Calculated properties

Calculations on (cyclopentadienyl)tris(dimethylamido)hafnium adsorbed on a full inhibitor layer of iodoethane (bound by EtI → C2H4* + I* + ½ H2; 2.5 per nm²) on clean (0001) surface of ruthenium (1.57 nm² periodic slab, gas held at 10 Pa) with transition-state theory on r2SCAN+rVV10 (remark: not checked against measurements; with estimated vibrations) yield a log10(θ) at adsorption-desorption equilibrium for the intact molecule, 250 °C, reactions ignored of -7.1.